Calculated properties

| compound | system | theory | min. O-Ru interatomic distance, d_min [angstrom] | Bader charge of the O solute [e] | V_Voronoi(O solute) [Å^3] |
|---|---|---|---|---|---|
| interstitial O at the asymmetric 86° grain boundary (8 -9 1 5)/(4 -3 -1 -15) in hcp Ru | site ranked 58 of 143 from the most stable by a learned potential, 0.97 solute atoms per nm² | r²SCAN | 1.94 | -0.99 | 11.3 |